Simulation summary

* dimolybdenum nitride (Mo<sub>2</sub>N) (space group R-3m, #166): DFT (PBE) density of electronic states g(E) within roughly 0.2 eV on either side of the Fermi level 0.585 states/eV per atom, average v<sub>F</sub> 3.979 10⁵ m/s
* L10 MnGa: DFT (PBEsol) (remark: without LO-TO splitting) maximum zone-center phonon frequency (no LO-TO splitting) 273 cm-1
* In<sub>4</sub>SbBi<sub>3</sub> (space group Amm2, #38), uniaxially strained by -0.8% along [010]: DFT (PBEsol) volume per atom 28.8 Å³ per atom
* Al<sub>3</sub>NP<sub>2</sub> (space group P3m1, #156), (0001) in-plane biaxial strain of +3%: DFT (PBE) unit-cell edge length a 3.744 Å, length of lattice vector c 8.887 Å, mass density 2.415 g/cm^3, ⟨d<sub>NN</sub>⟩ 2.169 Å, distance from phosphorus to the closest atom in its first coordination shell 2.329 Å, d<sub>max</sub> from P to its first coordination shell 2.369 Å
* Co<sub>6</sub>PtNi (space group P-6m2, #187), uniaxially strained by -1% along [11-20]: DFT (PBEsol) volume per atom 11.0 Å³ per atom
* CrCoB<sub>2</sub> (space group Pmn2<sub>1</sub>, #31): SevenNet-l3i5 (machine-learned potential) (remark: without LO-TO splitting) maximum zone-center phonon frequency (no LO-TO splitting) 754 cm-1
* Ti<sub>4</sub>NbN<sub>5</sub> (space group R-3m, #166), uniaxially strained by +3% along [0001]: DFT (LDA) density of electronic states g(E) within roughly 0.2 eV on either side of the Fermi level 0.407 states/eV per atom, energy difference ΔE with respect to the unstrained lattice 10.43 meV/atom, σ<sub>uniaxial</sub> (tensile > 0) 12.12 GPa
* Sr<sub>2</sub>PdO<sub>3</sub> (space group Immm, #71), (100) in-plane biaxial strain of +1.5%: DFT (PBEsol) (remark: doubtful: the gap is so narrow that the bands may be crossed or inverted) calculated band-gap energy 0.10 eV
* InGaAlAs<sub>3</sub> (space group Cm, #8): DFT (r2SCAN) lowest Γ-point phonon frequency excluding acoustic modes (imaginary reported as negative) 66.72 cm-1
* MgSiN2 (space group R3m): PBE+D3 volume per atom 10.9 Å³ per atom
* MgZn5O6 (space group Cm), -2.4% biaxial strain in the (001) plane: DFT (PBE) electron band mass 0.19 m_e
* TaAg3 (space group Pm-3m): DFT (PBE) volume per atom 18.0 Å³ per atom